{"formula": "diffusion of subsurface O toward the Ru(0001) surface", "case": "the most weakly bound atom of an adsorbed layer of 5.2 O atoms/nm² (3 per cell), with the others left on the surface, from its most stable site up to 2.15 Å deep to that on the surface", "xc": "BEEF-vdW on rescaled rev-vdW-DF2 geometries", "remark": "not checked against measurements", "overall classical barrier height (ZPE excluded) [eV]": 0.68}